Simulation summary

Crystal & Space group & Case & Functional & DOS near E$_F$ (about ±0.2 eV) [states/eV per atom] & Average v$_F$ [10⁵ m/s] \\
\hline
Mo3Sn & P4/mmm & on the lattice of Ta3Sn & LDA (VWN) & 1.200 & 3.214 \\